DFT results

| Compound | Symmetry | Case | Functional | Remark | Result | measured |
|---|---|---|---|---|---|---|
| Hf1 O4 Si1 | #141 | hydrogen interstitial defect neighboring yttrium replacing hafnium, charge 0, C1 symmetry, local vibrational mode: the highest of 4, mainly a stretch of O-H | r2SCAN | rough, as the stretch pulls hard on its neighbours | harmonic frequency ω 3271 cm-1; harmonic frequency with the defect's H replaced by D 2382 cm-1; ¹⁸O-labelled mode wavenumber in the harmonic approximation (label replacing one ¹⁶O at 0.99 Å from the H of the defect) 3261 cm-1 | - |
| amorphous In-Ga-Zn oxide (In:Ga:Zn = 2:1:2) | - | O atom (of those within 4 Å) whose 1s level changes most at an O vacancy (charge +2) | r2SCAN | such values missed their lab check; a learned potential made the glass; some sites include a lasting rearrangement of the glass | mean magnitude of the ¹⁷O quadrupolar coupling constant C_Q over 16 sites 3.95 MHz; smallest absolute ¹⁷O quadrupole coupling constant C_Q among 16 sites 1.62 MHz; highest absolute value of C_Q(¹⁷O) across 16 sites 6.18 MHz; 1σ width of the distribution of oxygen-17 quadrupolar coupling (C_Q) magnitudes over 16 sites 1.42 MHz | - |
| reaction Ta((CH3)3CN)(N(CH3)2)2(NH2)* → Ta((CH3)3CN)(N(CH3)2)2(NH)* + H* on N-terminated ε-TaN(10-11) | - | - | rev-vdW-DF2 | this method missed its lab check | transition-state energy relative to the adsorbed reactant 0.83 eV | - |
| Cu3 Pt1 | #221 | glide on (111) with slip vector 1/2[1-10], interplanar spacing 2.13 Å at the slip plane | LDA on r2SCAN geometries | not checked against measurements | γ_usf with in-plane atomic positions held fixed and relaxation along the plane normal 670 mJ/m²; GSFE at full slip (normal relaxation only) 78.9 mJ/m² | - |
| α-Al2O3 | R-3c | C on Al's site next to F on O's site, charge +2, C1 symmetry, local vibrational mode: the 3rd highest of 3, mostly of atoms other than the defect's C and F | PBEsol at r2SCAN's lattice | its lab check passed, but had no case like this | harmonic frequency ω 1030 cm-1 | - |
| Ta | #229 | coherent (112) twin boundary, translated along the interface relative to the ideal geometry | RPBE on r2SCAN geometries | not checked against measurements | fault energy per unit area 239 mJ/m² | - |
| reaction of water with Si(SiH3)3-Br (a cluster model for silicon previously etched with a halogen) that breaks the Si-Br bond in aqueous solution | - | 3 additional explicit water molecules, pure water, associative mechanism | PBE0-D3(BJ)/SMD//B3LYP-D4 | this method missed its lab check; no saddle was found, so a constrained structure stands in for it | Gibbs free energy of the first transition state (Si-O bond formation) relative to the separated reactants at 25 °C 26.8 kJ mol⁻¹ | - |
| erbium-doped wurtzite GaN (8.33% of cation sites) | - | 0 GPa, one Ga44Er4N48 quasirandom supercell, lowest of the unconstrained ferroelectric switching paths found, 48 formula units | HSE06 on r2SCAN+rVV10 geometries | 4f levels left out | calculated bandgap (at the transition state) 3.0 eV | - |
| HF adsorbed on β-Si3N4(10-10) with 4.5 NH2 and 4.5 NH per nm² | - | coverage 0.76 per nm², intact | ωB97M-V//r2SCAN+rVV10 | not checked against measurements | binding energy to the surface (negative if bound) -0.73 eV | - |
| gas-phase ion-pair formation e⁻ + SiH2(NEtMe) → SiH2⁻ + NEtMe⁺ (rearranged) + e⁻ | - | - | r2SCAN-D4//ωB97X-D3(BJ) | not checked against measurements | thermochemical threshold at 0 K 7.05 eV | - |
| Ga1 N1 | - | mercury replacing gallium | DD-RSH-CAM | a charge may not be stable; this method missed its lab check | (0/+1) charge transition level above the VBM 0.58 eV; (0/+1) charge transition level below the CBM 3.06 eV; (-1/0) charge transition level above the VBM 1.10 eV; (-1/0) charge transition level below the CBM 2.53 eV | Ga1 N1 (P63mc): defect level above the valence band 0.41 eV (for Hg, acceptor), defect level above the valence band 0.4 eV (for Hg, acceptor, approximate, from broad PL band assuming conduction band to acceptor recombination, photoluminescence) |
| O1 Zn1 | - | chromium interstitial defect, optimal growth conditions for doping, Cr at -1.46 eV on a chemical-potential scale where the pure element is 0 | r2SCAN with HSE06 band edges | a lower state may be missing; an unsure finite-size correction; not checked against measurements | formation energy E_f of the defect with charge +5 for a Fermi level at the top of the valence band -1.76 eV; formation energy E_f of the defect with charge +4 for a Fermi level at the top of the valence band -2.48 eV; formation energy E_f of the defect with charge +3 for a Fermi level at the top of the valence band -2.51 eV; formation energy for E_F in the middle of the band gap 1.31 eV | - |
| gas-phase dissociative electron attachment e⁻ + GeCl4(NHMe2) → GeCl4⁻ + HNMe2 | - | - | B2GP-PLYP-D3(BJ)//ωB97X-D3(BJ) | not checked against measurements | thermochemical threshold at 0 K -1.49 eV | - |
| single Cl atom on a pristine freestanding h-BN monolayer | - | at the top of the permeation barrier | r2SCAN+rVV10 | bonds of the sheet break open | perpendicular distance to the sheet mid-plane 0.50 angstrom; atoms-in-molecules (Bader) charge of the chlorine atom -0.66 e; magnetic moment in the PAW sphere of Cl 0.11 μB; minimum guest-to-sheet chlorine–boron distance r_min 1.73 angstrom; maximum displacement d_max of any atom in the sheet 2.93 angstrom; energy penalty for distortion of the host sheet 12.44 eV | - |
| Pd2 Si2 Y1 | #139 | after r2SCAN structural relaxation | PBEsol + Boltzmann transport with a constant mean free path | not checked against measurements | relative resistivity change in a transverse magnetic field (orbital effect, averaged over three axes, B times mean free path of 100 T nm) 0.75 %; relative resistivity change in a transverse magnetic field (orbital effect, averaged over three axes, B times mean free path of 1000 T nm) 24 %; longitudinal orbital magnetoresistance Δρ/ρ at Bℓ = 100 T nm, averaged over three axes 0.30 %; longitudinal orbital magnetoresistance Δρ/ρ at Bℓ = 1000 T nm, averaged over three axes 12 % | - |
| an O vacancy holding one H in amorphous In-Ga-Sn oxide (In:Ga:Sn = 4:1:1) | - | charge +1, with H bonded to In at 1.95 Å, In at 2.08 Å, and 2.55 Å from the nearest O | r2SCAN | a learned potential made the glass; this method's wavenumbers just missed their lab check | highest H vibrational frequency in the harmonic approximation 1084 cm-1; net charge on H by Bader partitioning -0.47 e | - |